Crystal; Symmetry; System; Method; Remark; Result
α-Al2O3; -; Na substituting for Al, charge state -2, free-carrier scattering neglected, directionally averaged; r2SCAN + T-matrix and Boltzmann transport; "this method missed its lab check on dopants that give free carriers; the defect's scattering is probably a little low"; "lattice heat conductivity for 1 × 10¹⁷ defects per cubic centimetre at 300 K 39.5 W/(m K); phononic thermal conductivity at 300 K with 1 × 10¹⁸ defects per cubic centimeter 39.4 W/(m K); phonon contribution to the thermal conductivity at 300 K with 1 × 10¹⁹ defects per cm³ 38.8 W/(m K); lattice heat conductivity for 1 × 10²⁰ defects per cubic centimetre at 300 K 34.0 W/(m K); lattice thermal conductivity κL (300 K, 1e21 defects/cm³) 21.2 W/(m K)"
3C-SiC; F-43m; Fe substituting for C, +1 charge state, spin 1/2, Fe relaxed to an interstitial-like position next to its vacated site, excluding scattering by free carriers; PBEsol (partly with r2SCAN force constants) + T-matrix and Boltzmann transport; "the same calculation in r2SCAN missed its lab check on dopants that give free carriers; the defect's scattering is probably a little low; leaves out scattering by the defect's spin or reorientation; may not be converged in the phonon mesh; rough, as it's largely extrapolated to long waves; from a small supercell, whose images affect the defect strongly; rough, as it relaxed to another structure than r2SCAN's; that move may be an artifact of one k-point; sensitive to a small gap between the defect's levels"; lattice thermal conductivity κL (300 K, 1e21 defects/cm³) 54.6 W/(m K)
Ga1 In1 O4 Zn1; R3m; Y substituting for In, ordered model, q = 0, orientational average; HSE06 (partly with r2SCAN force constants) + T-matrix and Boltzmann transport; "the same calculation in r2SCAN missed its lab check; the real, disordered material conducts heat much less well"; "lattice heat conductivity for 1 × 10¹⁷ defects per cubic centimetre at 300 K 25.4 W/(m K); phononic thermal conductivity at 300 K with 1 × 10¹⁸ defects per cubic centimeter 25.4 W/(m K); phonon contribution to the thermal conductivity at 300 K with 1 × 10¹⁹ defects per cm³ 25.3 W/(m K); lattice heat conductivity for 1 × 10²⁰ defects per cubic centimetre at 300 K 24.8 W/(m K); lattice thermal conductivity κL (300 K, 1e21 defects/cm³) 21.2 W/(m K)"
cubic BN; -; As substituting for B, charge-neutral; r2SCAN + T-matrix and Boltzmann transport; this method missed its lab check; "lattice heat conductivity for 1 × 10¹⁷ defects per cubic centimetre at 300 K 809 W/(m K); phononic thermal conductivity at 300 K with 1 × 10¹⁸ defects per cubic centimeter 767 W/(m K); phonon contribution to the thermal conductivity at 300 K with 1 × 10¹⁹ defects per cm³ 577 W/(m K); lattice heat conductivity for 1 × 10²⁰ defects per cubic centimetre at 300 K 254 W/(m K); lattice thermal conductivity κL (300 K, 1e21 defects/cm³) 79.0 W/(m K)"